First-principles data

ordered ZnS0.25Se0.5Te0.25 (space group R3m), (11-20) facet, 8.0 Å film
functional: rev-vdW-DF2
VBM depth below vacuum: 5.7 eV

In12Ga4P4As11Te (space group P3m1)
functional: PBEsol
calculated HOMO-LUMO gap: 0.000 eV

HgZn4S2Te3 (space group R3m), neutral Te-on-Hg antisite, 40-atom cell
functional: PBEsol
remark: doubtful: the moment doesn't fit the electron count, so bands are partly filled on this k-mesh
net spin magnetisation per cell: 1.557 Bohr magnetons
highest spin moment of any atom: 0.429 Bohr magnetons

Co2AlSi (space group Fm-3m)
functional: HSE06
near-Fermi-level density of states (DOS, window half-width ≈ 0.2 eV): 0.198 states/eV per atom
spin polarisation in the vicinity of the Fermi level: 26.66 %
highest spin moment of any atom: 0.930 Bohr magnetons

SrCuGe (space group P63/mmc), (11-20) facet, 8.3 Å film
functional: N12
near-Fermi-level density of states (DOS, window half-width ≈ 0.2 eV): 0.888 states/eV per atom

Pt5Au4 (space group I4/mmm), (110) facet, 12.0 Å film
functional: r2SCAN
electron work function: 5.5 eV

NaCN (space group Pnma)
functional: PBEsol
conduction-band effective mass: 1.89 m0

Y5Bi4S (space group I4/m)
functional: HSE06
remark: doubtful: it includes the strain energy of another functional's geometry
E_form: -1.3 eV/atom

Ca2Pd3Si (space group R-3m), As at the Si position, 1 in 4
functional: MS-PBEl
remark: doubtful: it includes the strain energy of another functional's geometry
substitution energy: -0.3 eV

double perovskite La2NiRuO6
functional: r²SCAN+rVV10
remark: doubtful: it includes the strain energy of another functional's geometry
E_form: -2.6 eV/atom

FePt4Ni3 (space group I4/mmm), (100) surface, 3.8 Å film
functional: r2SCAN
electron work function: 5.2 eV

Li3UO4 (space group I4/mmm)
functional: PBEsol
cell length a: 4.442 Å
lattice constant c: 8.377 Å